compound  space group  method  mean Gd-site bond distance (CN = 6) [Å]
Ga3GdO6  Cm  PBEsol  2.262